Simulation summary

r²SCAN+rVV10 run on rubidium calcium chloride (RbCaCl3) [R-3, rhombohedral] finished: atomic volume = 32 Å³ per atom
GGA-PBE run on Heusler Co2FeGe [Fm-3m, cubic] finished: atomic volume = 12 Å³ per atom
r²SCAN run on Th3CuSb6 [P4/nmm, tetragonal] finished: atomic volume = 28 Å³ per atom
r²SCAN run on Ta3Os3SiB2 [P-62m, hexagonal] finished: atomic volume = 13 Å³ per atom